PBE0 predicts that the Lu_Hf–Mg_Hf pair in monoclinic hafnium oxide (remark: the host may rearrange around Lu_Hf–Mg_Hf(-1)) has a binding energy (positive if they attract) (Lu_Hf(-1) + Mg_Hf(0) → Lu_Hf–Mg_Hf(-1)) of 0.30 eV.